First-principles data

pristine Ru(0001), reaction TiCl4 → TiCl4* (between the inhibitors) at a full inhibitor layer of butanethiol (bound by BuSH → C4H9S* + ½ H2; 5.7 per nm²), less one molecule per cell,, 1.57 nm² supercell
functional: rev-vdW-DF2//r2SCAN+rVV10
remark: not checked against measurements; the adsorbed precursor is ionized, so this holds only at about one per cell; the inhibitors move aside, over an unknown barrier; the top may be a constrained point on the way into the layer
activation barrier (from the adsorbed state): 0.83 eV

ZnGaInO4 (No. 10), Si(Ga)-V(Zn) pair, Ga and Zn ordered in rows, charge -1, C1 symmetry, local vibrational mode: the 3rd highest of 4, mainly a stretch of O-Si
functional: r2SCAN meta-GGA
remark: its lab check passed, but had no case like this
isotope shift of the harmonic wavenumber (³⁰Si in place of ²⁸Si at the defect's Si): -3.4 cm-1
isotope shift of the harmonic wavenumber (¹⁸O in place of ¹⁶O at an O 1.68 Å from the defect's Si): -14.6 cm-1

the reaction Ti(NH3)Br* → Ti(NH2)Br* + H* on N/Ti-terminated TiN(100)
functional: rev-vdW-DF2
remark: this method missed its lab check
activation barrier from the adsorbed reactant: 0.39 eV

CH3-functionalized a-SiO2 with 4.1 Si-CH3 sites per nm², C atom (in C4H10Al; bonded to 2 H, C and Al; one of 2 alike) of reacted AlEt3 (split into C4H10Al (on O) and C2H5 (on Si)), surface coverage 0.69 nm⁻²
functional: r2SCAN+rVV10
remark: one small patch, and a learned potential made the glass; other products may be lower
shortest bond length C-H: 1.09 Å
longest bond length C-H: 1.10 Å
bond length C-C: 1.54 Å
bond length C-Al: 1.96 Å
height above the adsorbate-free surface's top heavy atom: 1.9 Å

β-NiZrH (No. 63), r²SCAN meta-GGA geometry, axes labelled b, c, a from longest to shortest
functional: r2SCAN with spin–orbit coupling + Boltzmann transport with a constant relaxation time
remark: the same calculation in r2SCAN missed its lab check on Hall coefficients for a constant mean free path; so anisotropic that a polycrystal's value can lie far from the mean
ordinary weak-field Hall coefficient at 295 K (negative if electron-like) (field along a): -0.582 ×10⁻¹⁰ m³/C
ordinary weak-field Hall coefficient at 295 K (negative if electron-like) (field along b): 0.370 ×10⁻¹⁰ m³/C
ordinary weak-field Hall coefficient at 295 K (negative if electron-like) (field along c): 2.41 ×10⁻¹⁰ m³/C
ordinary weak-field Hall coefficient at 295 K (negative if electron-like) (averaged over directions): 0.732 ×10⁻¹⁰ m³/C

Si(110) with H termination away from the reaction site, reaction SiH2Cl2(g) → SiHCl2* + H* (dissociative adsorption) at two bonded surface atoms (bare Si and bare Si), 1.25 nm² surface cell
functional: transition-state theory on RPBE//r2SCAN+rVV10
remark: r2SCAN+rVV10 missed its lab check on barriers
log10 of the rate of crossing the barrier in s⁻¹ (from the gas at 1 Torr, per free site, 400 °C): -4.0
log10 of the rate of crossing the barrier in s⁻¹ (from the gas at 1 Torr, per free site, 600 °C): -2.8
log10 of the rate of crossing the barrier in s⁻¹ (from the gas at 1 Torr, per free site, 800 °C): -2.0
log10 of the rate of crossing the barrier in s⁻¹ (from the gas at 1 Torr, per free site, 1000 °C): -1.5

pristine Cu(111), reaction Ru(EtCp)2 → C14H17Ru* + H* (by C-H scission; Ru(EtCp)2 = bis(ethylcyclopentadienyl)ruthenium) at a full inhibitor layer of methanethiol (bound by MeSH → CH3S* + ½ H2; 6.1 per nm²), A = 1.48 nm², P = 10 Pa
functional: transition-state theory on optB88-vdW//r2SCAN+rVV10
remark: not checked against measurements; a surface atom is drawn up, over an unknown barrier; an unconfirmed saddle; with estimated vibrations
log10 of the reverse rate constant in s⁻¹ (250 °C): 6.6

restructured β-Ga2O3(010) surface, fluorinated with terminal and bridge-bonded F, onto which 4.4 HF per nm² have been adsorbed, removal of one surface atom as GaF3(g), 1.37 nm² surface cell
functional: RPBE//r2SCAN+rVV10
remark: not checked against measurements; a rebuilt layer, which a real surface needn't reach; an upper bound
removal energy (at the easiest site found, with any ligands taken from the surface): 0.94 eV